DFT results

compound  space group  method  result
CsLaF4  Pnma  r²SCAN  G 24 GPa; Young's modulus 63 GPa
Ca1 La1 O2  R-3m, no. 166  r2SCANh  calculated density 5.71 g/cm^3; energy above the lowest-energy combination of other phases 107 meV/atom
Nb3Ni11TlSb2  P4/mmm  r²SCAN  average surface energy of the equilibrium crystal shape 0.64 J/m²; percentage area of the main crystallographic form in the equilibrium habit 75 %; flatness of the equilibrium crystal shape 5.74; elongation of the equilibrium crystal shape 1; equilibrium morphology sphericity 0.58; formation energy E$_f$ of 5 nm NPs -0.088 eV per atom
copper(I) perrhenate (CuReO$_4$)  Cmcm, no. 63  r2SCAN's harmonic phonons  ΔE$_g$(ZPR) at fixed lattice constants with r²SCAN phonons -81 meV; band gap renormalization at 300 K (fixed lattice, r2SCAN phonons) -121 meV